{"formula": "monoclinic CuTl3Cs3Br8", "sg": "#12", "xc": "r2SCAN+rVV10", "effective mass of holes in the b direction [m₀]": 1.1, "m* of holes at 6° from the c-axis [m₀]": 1.3, "hole mass 6° off the bc-plane normal [m₀]": 7.7}
{"formula": "monoclinic Hf3In2Cu2Se8", "sg": "#12", "xc": "r2SCAN", "effective mass of holes in the b direction [m₀]": 0.33, "hole mass 9° off the ab-plane normal [m₀]": 0.83, "hole effective mass at 9° from the a axis [m₀]": 6.3}
{"formula": "monoclinic NpBiLi2Se4", "sg": "#10", "xc": "r2SCAN", "effective mass of holes in the b direction [m₀]": 0.22, "mh* at 7° from [101] [m₀]": 3.1, "mh* at 6° from [10−1] [m₀]": 16}
{"formula": "Sr2EuRuO6", "sg": "P21/c", "xc": "r2SCAN", "hole effective mass perpendicular to the ab plane [m₀]": 1.9, "effective mass of holes in the a direction [m₀]": 3.1, "effective mass of holes in the b direction [m₀]": 3.9}
{"formula": "monoclinic K2GeSeS2", "sg": "#12", "xc": "r2SCAN+rVV10", "effective mass of holes in the b direction [m₀]": 1.2, "hole mass 10° off the ab-plane normal [m₀]": 1.6, "hole effective mass at 10° from the a axis [m₀]": 4.4}
{"formula": "orthorhombic Co2OF3", "sg": "#74", "xc": "r2SCAN+U", "effective mass of holes in the a direction [m₀]": 3.1, "hole effective mass along the c axis [m₀]": 9.2, "effective mass of holes in the b direction [m₀]": 14}
{"formula": "monoclinic PtAgO2", "sg": "#12", "xc": "r2SCAN", "hole effective mass at 2° from the a axis [m₀]": 0.49, "effective mass of holes in the b direction [m₀]": 0.73, "hole mass 2° off the ab-plane normal [m₀]": 1.4}
{"formula": "K4BeAs2", "sg": "R-3m", "xc": "r2SCAN+rVV10", "hole eff. mass (ab plane) [m₀]": 3.3, "hole effective mass along the c axis [m₀]": 21}
{"formula": "Cs3Li2GaMo4O16", "sg": "I-42d", "xc": "r2SCAN", "hole eff. mass (ab plane) [m₀]": 41}
{"formula": "rhombohedral NaRb4H5", "sg": "#166", "xc": "r2SCAN", "hole eff. mass (ab plane) [m₀]": 1.9, "hole effective mass along the c axis [m₀]": 1.9}
{"formula": "monoclinic ScNaSi2O6", "sg": "#15", "xc": "r2SCAN", "effective mass of holes in the b direction [m₀]": 1.8, "mh* at 22° from [10−1] [m₀]": 1.9, "mh* at 12° from [101] [m₀]": 5.6}
{"formula": "monoclinic NpFe2Li2O6", "sg": "#12", "xc": "r2SCAN+U", "hole effective mass along the c axis [m₀]": 4.6}
{"formula": "orthorhombic Cu2SiS3", "sg": "#44", "xc": "r2SCAN", "effective mass of holes in the a direction [m₀]": 0.41, "hole effective mass along the c axis [m₀]": 1.6, "effective mass of holes in the b direction [m₀]": 12}
{"formula": "orthorhombic CuBaH3", "sg": "#36", "xc": "r2SCAN", "hole effective mass along the c axis [m₀]": 0.74, "effective mass of holes in the a direction [m₀]": 0.78, "effective mass of holes in the b direction [m₀]": 1.2}
{"formula": "monoclinic C12H16CuN4O4", "sg": "#14", "xc": "r2SCAN+rVV10", "effective mass of holes in the a direction [m₀]": 1.4}
{"formula": "monoclinic Al2MnI6Br2", "sg": "#12", "xc": "r2SCAN+U+rVV10", "mh* at 9° from [10−1] [m₀]": 1.1, "effective mass of holes in the b direction [m₀]": 2.0, "mh* at 28° from [101] [m₀]": 4.0}